{"compound": "TaTiC2", "space_group": "P4/mmm", "system": "in the VTaC2 lattice", "method": "PBEsol", "remark": "without LO-TO splitting", "top zone-centre optical mode [cm^-1]": 693}
{"compound": "Ca2KRbF6", "space_group": "Fm-3m", "system": "uniaxially strained by +3% along [001], zero transverse strain", "method": "WC", "remark": "doubtful", "hole conductivity effective mass (directional harmonic mean) [mₑ]": 3.663}
{"compound": "AlCl3", "space_group": "C2/m", "system": "+1.5% biaxial strain in the (001) plane", "method": "GW (G0W0 from PBEsol)", "calculated lowest direct band-gap energy E_dir [eV]": 7.830}
{"compound": "ordered Sn0.5Si0.5C", "space_group": "P-4m2", "method": "PBE", "remark": "without LO-TO splitting", "top zone-centre optical mode [cm^-1]": 690}